an α-In2Se3-type monolayer of AlInSSe2 (Se-Al-S-In-Se from the bottom), the polar form is the one with its fourfold metal below, uniform polarization reversal at fixed lattice, starting with the fourfold metal below and sixfold above, s is the path length over all atoms; r²SCAN+rVV10 (remark: not checked against measurements); out-of-plane offset of the central anion from the metals' mean height, positive upward, at s = 4.51 Å -0.48 Å